DFT results

Formula & Space group & Method & Bulk modulus [GPa] \\
\hline
trigonal CsRbZn$_{2}$P$_{2}$ & #164 & GGA-PBEsol & 40 \\